Simulation summary

Within r²SCAN, the (001) surface of CuGa$_3$As$_2$Se$_2$ (#115) (half a plane of Cu termination above Se) is found to have an outward relaxation of surface Cu atoms relative to the slab center of -1.14 Å. Within r2SCAN with HSE06 band edges, a fluorine atom occupying a sulfur lattice site in Sm$_2$Ti$_2$O$_5$S$_2$ (#139) (in the growth that favours it most) is found to have a formation energy in the +1 charge state with the Fermi level at the valence band maximum of -1.56 eV and a formation energy in the 0 charge state with the Fermi level at the valence band maximum of 0.41 eV. Within r²SCAN, the (001) surface of La3NS3 (Pnma) (ending in half a plane of S over S, from the bulk band edges) is found to have an ionization potential (IP) of 5.57 eV. The (010) surface of Ba5Ir2O10 (C2221) (ending in Ba (out of Ba3Ir2) over O, 4 O, Ba2Ir2 (out of Ba3Ir2) and 2 O, from the bulk band edges) was studied in HSE, where its electron affinity (EA) equals 2.58 eV. Within r2SCAN with HSE06 band edges, interstitial Si in Ca2SiS4 (Pnma) is found to have a no. of unpaired e⁻ (charge +4) of 0.00, a no. of unpaired e⁻ (charge +2) of 0.00, a no. of unpaired e⁻ (charge +1) of 1, a no. of unpaired e⁻ (charge 0) of 0.00, a no. of unpaired e⁻ (charge -1) of 1 and a no. of unpaired e⁻ (charge -2) of 0.00. A phosphorus vacancy defect in AgBiP$_2$Se$_6$ (#148) (site 6c at 0 0 0.22) was studied in r2SCAN+rVV10 with HSE06 band edges (remark: further charges may be stable), where its zero-phonon transition energy for electron capture by the q = +1 defect equals 1.09 eV, its reorganisation energy λ for electron capture by a centre of charge +1 equals 0.62 eV, its emission peak energy for radiative electron capture in charge state +1 equals 0.47 eV and its full width at half maximum of the emission band at 300 K for electron capture at charge +1 equals 0.43 eV. Within HSE, a lanthanum atom occupying a barium lattice site in Ba$_2$Y(CO$_3$)$_2$F$_3$ (#60) is found to have an E(+/-) - E$_{VBM}$ of 5.68 eV, an E$_{CBM}$ - E(+/-) of 1.69 eV, an E(-/3-) - E$_{VBM}$ of 6.38 eV and an E$_{CBM}$ - E(-/3-) of 0.98 eV. The (010) surface of BaF$_3$ (#59) (F termination above BaF) was studied in r²SCAN, where its local moment on the fluorine atoms nearest the surface equals 0.50 Bohr magnetons. Within r2SCAN with HSE06 band edges, K on Ba's site in Ba3Al(BO3)3 (R-3) (remark: further charges may be stable) is found to have a full width at half maximum of the emission band at 300 K for electron capture at charge 0 of 0.77 eV. The (101) surface of BaMg$_{12}$ (#139) (Mg termination above Mg and 4 Mg) was studied in r²SCAN, where its WF equals 3.57 eV. Within r²SCAN, the (110) surface of CaNi$_2$Al$_8$ (#55) (3 Al termination above Al) is found to have a WF of 4.25 eV. A magnesium interstitial in CsMgH$_3$ (#166) (in equilibrium with the phases into which the crystal would decompose) was studied in r2SCAN with HSE06 band edges (remark: further charges may be stable), where its formation energy in the +2 charge state with the Fermi level at the valence band maximum equals -2.62 eV, its formation energy in the +1 charge state with the Fermi level at the valence band maximum equals 0.03 eV and its formation energy in the 0 charge state with the Fermi level at the valence band maximum equals 3.09 eV.